Calculated properties

V2CPb (P63/mmc, hexagonal) was studied in LAK, where its average DOS within approximately ±0.2 eV of the Fermi level equals 0.533 states/eV per atom.
SnAlV4C2 (P-6m2, hexagonal) was studied in DFT-r2SCAN, where its average DOS within approximately ±0.2 eV of the Fermi level equals 0.560 states/eV per atom.
Within HISS, ZnLiRbF6 (P312, trigonal) (remark: doubtful: a missing or small moment may come from starting with too little spin, or none) is found to have an average DOS within approximately ±0.2 eV of the Fermi level of 0.955 states/eV per atom.
HgZr5 (P4/mmm, tetragonal) was studied in DFT (LDA), where its average DOS within approximately ±0.2 eV of the Fermi level equals 1.016 states/eV per atom.
LiMgPdSn-type CoFeVSi (using the VFeCoGa cell parameters) was studied in DFT (LDA), where its average DOS within approximately ±0.2 eV of the Fermi level equals 0.638 states/eV per atom, its average vF equals 1.840 10⁵ m/s, its DOS spin polarization near EF equals 77.56 % and its largest on-site spin moment equals 0.992 Bohr magnetons.
Within LAK, Ni3YSi2 (Cmmm, orthorhombic) is found to have an average DOS within approximately ±0.2 eV of the Fermi level of 0.568 states/eV per atom.
Within DFT (LDA), GaAlNi2 (P4/mmm, tetragonal) (using the Pd2AlGa cell parameters) is found to have an average DOS within approximately ±0.2 eV of the Fermi level of 0.490 states/eV per atom, an average vF of 6.253 10⁵ m/s and a largest on-site spin moment of 0.000 Bohr magnetons.
TaGe2 (tantalum digermanide) (P6422, hexagonal) (using the TaSi2 cell parameters) was studied in DFT-HSE06 (remark: doubtful), where its average DOS within approximately ±0.2 eV of the Fermi level equals 0.283 states/eV per atom.
Within HISS, ScHfZnIn (P4mm) is found to have an average DOS within approximately ±0.2 eV of the Fermi level of 0.474 states/eV per atom and an average vF of 3.376 10⁵ m/s.
AlGeSi6 (R3, rhombohedral) (using the SnGeSi6 cell parameters) was studied in DFT-HSE06, where its average DOS within approximately ±0.2 eV of the Fermi level equals 0.201 states/eV per atom.
ZnIrBa2O6 (Fm-3m, cubic) (at 12 GPa) was studied in AM05+U (remark: not the ground state), where its average DOS within approximately ±0.2 eV of the Fermi level equals 0.600 states/eV per atom, its DOS spin polarization near EF equals 17.07 % and its largest on-site spin moment equals 0.864 Bohr magnetons.
Within DFT-HSE06, PtPdTi6 (Pm-3, cubic) ((110) in-plane biaxial strain of +2.25%, no out-of-plane cell relaxation) is found to have an average DOS within approximately ±0.2 eV of the Fermi level of 0.848 states/eV per atom, a strain energy per atom of 16.61 meV per atom and a mean in-plane normal stress in the tension-positive convention of 7.060 GPa.
AgCdYCa (F-43m, cubic) was studied in rev-vdW-DF2, where its average DOS within approximately ±0.2 eV of the Fermi level equals 0.730 states/eV per atom and its average vF equals 4.608 10⁵ m/s.
Within vdW-DF3-opt1, Y2FeZnC (P4/mmm) (+2.4% uniaxial strain along [110]) is found to have an average DOS within approximately ±0.2 eV of the Fermi level of 0.425 states/eV per atom, a strain energy per atom of 3.118 meV per atom and an axial stress under uniaxial loading (tensile positive) of 2.588 GPa.
Within DFT (LDA), CaPd2PSi (I4mm) is found to have an average DOS within approximately ±0.2 eV of the Fermi level of 0.451 states/eV per atom.
MnP-type platinum monogermanide (+1.5% isotropic strain within the (100) plane) was studied in HSE12s+SOC, where its average DOS within approximately ±0.2 eV of the Fermi level equals 0.208 states/eV per atom, its strain energy per atom equals 5.362 meV per atom and its mean in-plane normal stress in the tension-positive convention equals 3.531 GPa.